First-principles data

Crystal  Case  Method  Remark  Result
freestanding (100)-oriented tetragonal HfO₂ (P42/nmc) thin film with a thickness of 8 cation layers  indexed on a 3.6 × 3.6 × 5.2 Å cell, with 3 HCl taken up on each face per 37 Å² cell  r²SCAN on r²SCAN+rVV10 geometries  not checked against measurements; rough, as the bare film leaves this phase  binding energy per adsorbed HCl relative to the pristine film (negative for favorable binding) -1.256 eV
a free-standing (011) film of 8 cation layers cut from polar orthorhombic (Pca21) ZrO2  polar axis c, with 3 × (O replaced by NH) on each face per 38 Å² cell  r²SCAN on r²SCAN+rVV10 geometries  not checked against measurements; includes the effect of the field from its faces' net charge; it may have no barrier to the lower form; rough, as the bare film leaves this phase; only metastable  reaction energy relative to the bare film per O replaced by NH, with NH₃ consumed and H₂O released (negative if favorable) 1.318 eV
free-standing Hf₀.₅Zr₀.₅O₂ slab (parent phase: polar orthorhombic Pca21, orientation: (001), cation layers: 6)  polar axis c, Hf and Zr in alternate planes, with 1 × (O replaced by NH) on each face per 26 Å² cell, faces named by its polarization as cut  one-shot HSE06 on r²SCAN+rVV10 orbitals and geometries  not checked against measurements; the film left that phase as it relaxed, and what it became depends on the search; rough, as the bare film leaves this phase  reaction energy relative to the bare film per O replaced by NH, with NH₃ consumed and H₂O released (negative if favorable) 0.920 eV
isolated AlN(0001) slab of 3 cation planes built from the P6_3mc wurtzite phase  2×2 cell, with 3 × (F⁻ added on the positive face and H⁺ added on the negative face) per 33 Å² cell  r²SCAN on r²SCAN+rVV10 geometries  not checked against measurements; rough, as the bare film leaves this phase  reaction energy relative to the bare film per pair of charges added to the surfaces, with uptake of HF (negative if favorable) -2.781 eV